rev-vdW-DF2//r2SCAN+rVV10 gives the etch step (*O)3Si(OSi(CH3)3) + HCl(g) → (*O)3SiCl + Si(CH3)3(OH)(g) (HCl replacing OSi(CH3)3) on amorphous SiO2 terminated by -OSi(CH₃)₃ at 2.1 nm⁻² and -OH at 2.1 nm⁻² (Si site with initial Si-O bond lengths of 1.59, 1.61, 1.65 and 1.65 Å, cleavage of the 1.59 Å bond, 1.45 nm² surface cell) (remark: r2SCAN+rVV10 missed its lab check on barriers; a higher saddle may lie on the way; one patch of a glass that a learned potential made; one site of one small amorphous model; the saddle covers only a later part of the step) an activation barrier (from the adsorbed state) of 1.33 eV and a transition-state energy (relative to the separated reactants) of 0.95 eV.

r2SCAN predicts that an In atom (bonded to 5 O and 1 H; to 6 O without the defect; 2.20 Å from the defect) at an O vacancy holding two H (charge 0; as two H on metals; the missing O was bonded to 2 In and 2 Ga; nearest metals Ga at 2.0 Å, Ga at 2.0 Å, In at 2.6 Å, In at 2.6 Å and Ga at 3.5 Å) in amorphous In-Ga-O with In:Ga = 2:1 (remark: not checked against measurements; a learned potential made the glass; with the core hole its sign may differ) has an initial-state In 1s binding-energy shift (relative to its element's mean in the defect-free film) of 0.34 eV and an initial-state In 1s binding-energy shift (relative to the same atom without the defect) of 0.08 eV.

LAK on r2SCAN geometries gives an O atom (bonded to 2 In and 1 Ga; 2.62 Å from the defect) at interstitial H (charge -1; as H on metal; nearest metals Zn at 1.6 Å, In at 1.9 Å, In at 2.8 Å, Ga at 3.1 Å and In at 3.4 Å) in amorphous 3:2:1 indium-gallium-zinc oxide (remark: such values missed their lab check; a learned potential made the glass; usually not the lowest form at this charge; includes a lasting rearrangement of the glass) a quadrupole coupling C_Q of ¹⁷O of 4.96 MHz.

transition-state theory with Eckart tunneling on PBE0-D3(BJ)//ωB97X-D3(BJ) predicts that the gas-phase protolysis TiCpCl3 + N2H4 → Ti(NH2NH)Cl3 + CpH (remark: the same calculation in ωB97M-V missed its lab check on rates) has a log10 of the rate constant in cm³ molecule⁻¹ s⁻¹ (100 °C, high-pressure limit) of -26.6, a log10 of the rate constant in cm³ molecule⁻¹ s⁻¹ (200 °C, high-pressure limit) of -24.4, a log10 of the rate constant in cm³ molecule⁻¹ s⁻¹ (300 °C, high-pressure limit) of -22.8 and a log10 of the rate constant in cm³ molecule⁻¹ s⁻¹ (400 °C, high-pressure limit) of -21.7.

PBEsol ΔSCF on r2SCAN+rVV10 geometries gives a C atom (in C5HF6O2; bonded to 3 F and C; C-F 1.33 to 1.35 Å, C-C 1.54 Å) of reacted hexafluoroacetylacetone (enol) (split into C5HF6O2 (on Y) and H (on O)) on fluorinated bixbyite Y2O3(111) at a bridging F coverage of 3.1 nm⁻² (surface coverage 0.52 nm⁻²) (remark: its lab check passed, but had no case like this; other products may be lower; less sure, as electrons probably drifted into a level that the hole pulls down) a core-level C 1s binding energy (from the vacuum level of the adsorbate-free surface, calibrated to one measured line) of 297.22 eV.

r2SCAN+rVV10 with HSE06 band edges gives tungsten in an interstitial position in orthorhombic Sb2Se3 in Pnma (Δμi = 0 for all elements, relative to the elemental phases) (remark: a lower state may be missing; not checked against measurements) a formation energy with Fermi level in mid gap of 1.84 eV and a most stable charge with Fermi level in mid gap of 3 e.

RPBE + harmonic transition-state theory on rescaled rev-vdW-DF2 geometries and vibrations gives migration of the H atom deeper into Ru at its (10-11) surface (most weakly bound H of a 10.6 atoms/nm² adlayer (7 per cell), others left on the surface, from its most stable site ≤2.15 Å deep to the most stable one 2.15–4.3 Å deep, no tunneling) (remark: not checked against measurements) a log10 of the rate constant in s⁻¹ (200 °C) of 5.4, a log10 of the rate constant in s⁻¹ (300 °C) of 6.7 and a log10 of the rate constant in s⁻¹ (400 °C) of 7.7.

harmonic transition-state theory on r2SCAN+rVV10//rev-vdW-DF2 predicts that decomposition of adsorbed CH2C(O)CHC(C)O to adsorbed CH2C(O)CHCO and adsorbed atomic carbon on the Rh(100) surface (remark: the same calculation in rev-vdW-DF2 missed its lab check on barriers) has a log10 of the forward rate constant in s⁻¹ (200 °C) of 4.2, a log10 of the forward rate constant in s⁻¹ (300 °C) of 5.8, a log10 of the forward rate constant in s⁻¹ (400 °C) of 6.9 and a log10 of the backward rate constant in s⁻¹ (300 °C, per site at unit coverages) of -5.3.

r2SCAN ΔSCF on r2SCAN+rVV10 geometries gives a C atom (bonded to O and 2 C; one of 2 alike) of intact adsorbed acetylacetone (enol) on F-covered anatase TiO2(101) surface with 5.2 nm⁻² terminal and 5.2 nm⁻² bridging F (surface coverage 0.86 nm⁻²) (remark: its lab check passed, but had no case like this; a bond of the surface opens) a core-level C 1s binding energy (from the vacuum level of the adsorbate-free surface, calibrated to one measured line) of 294.10 eV.

PBEsol on HSE06 geometries gives a pair made of fluorine incorporated on the oxygen sublattice and nitrogen incorporated on the oxygen sublattice in monoclinic ZrO2 in P21/c (charge +1, spin 1/2, on the O site with 3 Zr at a mean 2.09 Å and the O site with 3 Zr at a mean 2.09 Å, about C1 symmetry, nucleus: Zr with 5 O at 2.05 to 2.22 Å, 1 N at 2.13 Å and 1 F at 2.35 Å, 2.13 Å from the atom with the most spin) (remark: this charge is never the stable one; the isotropic part is numerically unsure by about 3 MHz; the isotropic part lacks core polarization) an isotropic ⁹¹Zr hyperfine coupling a of 12.3 MHz.

LAK on r2SCAN geometries predicts that an O atom (bonded to 2 In and 1 Zn; 3.57 Å from the defect) at an O vacancy holding one H (charge +1; as H on metal; the missing O was bonded to 1 In and 2 Ga; nearest metals Ga at 1.9 Å, Ga at 2.2 Å, In at 2.8 Å, In at 3.4 Å and In at 3.5 Å) in amorphous 3:1:1 indium-gallium-zinc oxide (remark: such values missed their lab check; a learned potential made the glass) has a quadrupole coupling C_Q of ¹⁷O of 4.95 MHz.

r2SCAN+rVV10 predicts that the reaction Si-H* + InMe3 → Si-InMe2* + CH4 (ligand exchange on a hydrogen-ended surface) on 4H-SiC(0001) fully terminated by H on the top-layer Si atoms, one per atom (simulation box cross-sectional area: 0.98 nm2) (remark: on the hexagonally stacked one of this polytype's two terraces; charges from the smooth valence density) has a Bader charge of the reacting Si atom at the transition state of 1.94 e, a Bader charge of the reacting H atom at the transition state of -0.06 e, a Bader charge of the reacting In atom at the transition state of 1.19 e and a Bader charge of the reacting C atom at the transition state of -0.37 e.

r2SCAN predicts that (111) cleavage through a layer of substitutional Pb on Al sites in Al in Fm-3m (3.63 Pb atoms/nm² (1 per 4 primitive in-plane cells), charge-neutral supercell, cleavage plane between atomic layers 2.30 Å apart, Pb in the crystal prior to cleavage) (remark: estimated from the stress that remains) has an expansion normal to the sheet of 0.37 Å.

r2SCAN + T-matrix and Boltzmann transport gives lithium in an interstitial position in rutile SnO2 (defect charge +1, concentration 1e20 cm⁻³, carrier-phonon scattering not included) (remark: this method missed its lab check on dopants that give free carriers; the defect's scattering is probably a little low) a mean phonon-defect scattering rate from the force-constant change alone (1.5 THz) of 0.74 ns⁻¹, a mean phonon-defect scattering rate from the force-constant change alone (2 THz) of 2.9 ns⁻¹, a mean phonon-defect scattering rate from the force-constant change alone (3 THz) of 33 ns⁻¹, a mean phonon-defect scattering rate from the force-constant change alone (4 THz) of 27 ns⁻¹, a mean phonon-defect scattering rate from the force-constant change alone (6 THz) of 42 ns⁻¹ and a mean phonon-defect scattering rate from the force-constant change alone (8 THz) of 65 ns⁻¹.

optB88-vdW on rev-vdW-DF2 geometries predicts that an ordered monolayer of the carboxylic acid C7HF5O2 (R-COOH → RCOO* + ½ H2, R = pentafluorophenyl) on Cu(100) (clean surface) (grafting density 3.16 molecules/nm², 2 per simulation cell) (remark: this kind of calculation missed its lab check; such changes were mostly too negative; noisy by about 0.05 eV) has a change in work function on coating of 0.17 eV.

ωB97X-D3(BJ) predicts that the gas-phase reaction between BCl3 and SiHCl yielding the insertion product BCl2SiHCl2 has a B-Cl distance (reacting bond in the first reactant) of 1.74 Å, a B-Cl Mayer bond order (reacting bond in the first reactant) of 1.33 and a Hirshfeld charge on the B in the first reactant of 0.16 e.

r2SCAN+rVV10 gives the reaction 1/2 Cl2(g) → Cl(surface) on initially bare RuAl(110), after adsorbing 16.0 Cl per nm² (1.00 nm² cell) (remark: this method missed its lab check; a rebuilt layer, which a real surface needn't reach; r2SCAN+rVV10's magnetism here may be an artefact) a mean reaction energy (from 12.0 per nm² up to this coverage) of -1.54 eV.

RPBE//rev-vdW-DF2 gives the dissociation of MoO2Br2* into MoOBr2* and O* on the Si-terminated (112) surface of tetragonal MoSi2 precovered with 12.1 O atoms/nm² (slab area 1.24 × 10⁻¹⁴ cm² per cell) (remark: the surface itself rearranges; the layer rearranges into a higher form than its reference, and a lower one may exist; it may split as it lands; the layer has a lower arrangement that the search missed; may include a further rebuilding of the surface; only an estimate, as no saddle converged) an activation barrier from the adsorbed reactant of 1.61 eV.

PBEsol ΔSCF on HSE06 geometries gives an O atom (bonded to 2 Si at 1.62 Å with an angle of 131°; 3.7 Å from the defect's centre; 2.9 Å into the amorphous SiO2 from the interface) at a Si dangling bond (backed by three Si, a model of the Pb1 centre) with added F (charge 0; at the interface) in a stack of SiO2-covered Si(001) (remark: atoms' shifts narrowly missed their lab check; one small model of the interface) a core-level O 1s binding-energy shift (relative to the mean line inside the amorphous SiO2 without the defect) of -0.28 eV, an initial-state part of the O 1s shift (relative to the mean line inside the amorphous SiO2 without the defect) of -0.11 eV and a final-state (screening) part of the O 1s shift (relative to the mean line inside the amorphous SiO2 without the defect) of -0.17 eV.

r2SCAN gives gallium incorporated on the zinc sublattice in MgZn7Se8 in F-43m (ordered-alloy host, Wyckoff position 24g, coordinated by 4 Se atoms (mean bond length 2.46 Å)) a Bader charge of the Ga atom (defect charge +1) of 1.12 e.

finite-field PBEsol predicts that those unreacted Ge-H bonds that were held in place (8 per cell) around the step H2S(g) → SH* + H* (at two bonded surface atoms (bare Ge and bare Ge)) on otherwise H-covered Ge(110) (1.4 nm² cell) (remark: not checked against measurements; the product may have lower forms; each bond is taken as a local mode) has a summed infrared intensity of their stretches (after the step, field normal to the surface) of 110 km/mol.

rev-vdW-DF2 gives the reaction MoF5* → MoF4* + F* on Mo(110) precovered with 10.7 O per nm² (1.12 nm² cell) (remark: this method missed its lab check on clean surfaces' barriers; the layer rearranges into a higher form than its reference, and a lower one may exist; an adsorbed state may be short-lived; it may split as it lands; the layer has a lower arrangement that the search missed; the barrier may be too high, as the path starts above the reactants' lowest state) an activation barrier from the adsorbed reactant of 0.99 eV.

rev-vdW-DF2//r2SCAN+rVV10 gives the reaction Si-H* + AlCl3 → Si-AlCl2* + HCl (ligand exchange on a hydrogen-ended surface) on dimerized Si0.5Ge0.5(100)-2×1 with one H adsorbed at each end of every dimer (slab model with a 1.22 nm² lateral cell) (remark: not checked against measurements; one random arrangement of the alloy) an adsorption energy before reaction (negative if bound) of -0.70 eV, a reaction energy (from the separated reactants to the separated products) of 0.84 eV, a reaction energy (from the separated reactants to the adsorbed products, before desorption) of 0.35 eV and a desorption energy of the gaseous product of 0.49 eV.

LAK on r2SCAN geometries gives a Ga atom (bonded to 4 O; 3.80 Å from the defect) at an O vacancy holding one H (charge +1; as H on metal; the missing O was bonded to 1 Ga and 2 Zn; nearest metals Zn at 1.7 Å, Zn at 1.8 Å, Ga at 2.9 Å, Zn at 3.0 Å and Zn at 3.5 Å) in amorphous Ga-Zn-O with Ga:Zn = 1:5 (remark: such values missed their lab check; a learned potential made the glass) a quadrupole coupling C_Q of ⁷¹Ga of 22.7 MHz.